Calculated properties

| crystal | space group | system | theory | remark | result |
|---|---|---|---|---|---|
| FeCd2Al3Ga3 | P-62m | - | MS-B86bl | - | magnetic moment 0.13 Bohr magnetons per atom |
| ordered Hg$_{0.375}$Zn$_{0.625}$S$_{0.75}$Se$_{0.25}$ | P3m1, trigonal | (0001) in-plane biaxial strain of +0.8% | r2SCAN | - | E$_{strained}$ − E$_{unstrained}$ 0.910 meV/atom; average in-plane stress (tensile positive) 0.856 GPa |
| Fe-Ir compound Fe$_{5}$Ir | Cmmm, orthorhombic | - | RPA@PBEsol | doubtful: it includes the strain energy of another functional's geometry | formation energy from the elements -0.06 eV atom⁻¹ |
| ordered Sn$_{0.5}$Si$_{6.5}$Pb | P-42m, tetragonal | - | r2SCAN | - | volumetric mass density 4.069 g/cm3; average nearest-neighbor distance ⟨d$_{NN}$⟩ 2.422 Å; unit-cell edge length a 5.667 Å; c lattice constant 11.41 Å; average nearest-neighbor distance at the 4-coordinate Pb site 2.592 Å |
| Zn$_{2}$PN$_{3}$ | Cmc2$_{1}$, orthorhombic | uniaxial strain ε = -1.2% along [100] | PET-OMAD-S (machine-learned potential) | - | E$_{strained}$ − E$_{unstrained}$ 1.148 meV/atom; uniaxial stress (tension positive) -3.002 GPa |
| Mg-Ga-Sn compound Mg$_{2}$Ga$_{2}$Sn$_{3}$ | P-1, triclinic | lattice parameters set to In$_{2}$Ga$_{2}$Sn$_{3}$ values | PBEsol | - | average nearest-neighbor distance ⟨d$_{NN}$⟩ 2.941 Å; average nearest-neighbor distance at the 9-coordinate Mg site 3.171 Å |
| Sr$_{4}$OSe$_{3}$ | P4/mmm, tetragonal | - | HSE06 | - | mean atomic volume 28.0 A^3/atom |
| neptunium silicide (NpSi$_{2}$) | C2/c, monoclinic | (001) in-plane biaxial strain of +3% | MACE-MPA-0 (machine-learned potential) | - | E$_{strained}$ − E$_{unstrained}$ 15.98 meV/atom; average in-plane stress (tensile positive) 4.448 GPa |